DFT results

Crystal; Case; Method; Remark; Result
Si at the Σ5 (210)[001] symmetric tilt grain boundary in fcc Rh; substituting on the most open Rh site, one solute atom per 0.81 nm²; DFT-r2SCAN; this method missed its lab check; energy of the segregated solute minus that of the solute on a substitutional site in bulk Rh 0.46 eV
copper at the coincidence-lattice interface of rhodium (111) with the oxygen-terminated (0001) face of α-quartz SiO2; solute at the most open of the Rh sites, 0.81 nm² of interface per solute, matching 13:4 surface unit cells, rotated 13.9°, SiO2 at -1.5% and -1.5% strain; DFT-r2SCAN; "not checked against measurements; an idealized interface, with no sites tried inside the SiO2"; energy of the segregated solute minus that of the solute on a substitutional site in bulk Rh -0.55 eV
interfacial Cu in the Rh(111)/Ta-TaN(0001) coincidence interface (Ta-terminated TaN, WC structure type); solute at the most open of the Rh sites, 1.00 nm² of interface per solute, matching 16:13 surface unit cells, rotated 13.9°, TaN at 1.5% and 1.5% strain; DFT-r2SCAN; "not checked against measurements; an idealized interface, with no sites tried inside the TaN"; energy of the segregated solute minus that of the solute on a substitutional site in bulk Rh 0.08 eV
Si at the Rh/TiN coincidence phase boundary with (111) planes facing each other and N-terminated TiN; one solute atom per 1.00 nm², with TiN strained -0.4% and -0.4% to fit a 16:13 surface-cell match at 13.9° rotation; DFT-r2SCAN; "not checked against measurements; an idealized interface, with no sites tried inside the TiN"; solute segregation energy to the lowest-energy site from a substitutional site in bulk Rh (negative if bound) -0.26 eV